Calculated properties

At the r2SCAN+rVV10 level, a surface In atom (bonded to 5 O, and to O of the adsorbate; 1.2 Å below the adsorbate-free surface's top heavy atom) beside the adsorbed product of the step O-ZrCl3* + H2O → O-ZrCl2(OH)* + HCl (earlier: ZrCl4 binds at O-H and loses Cl as HCl) on amorphous InGaZnO4 surface with OH at an areal density of 6.9 nm⁻² (adsorbed at a surface density of 0.86 × 10¹⁴ per cm²) (remark: one small patch, and a learned potential made the glass; the surface is metastable, as it has a lower form; the product may have lower forms) shows a distance from In to its nearest bonded O neighbour of 2.07 Å, a longest In-O bond distance of 2.31 Å and a d(In–O_ads) of 2.19 Å.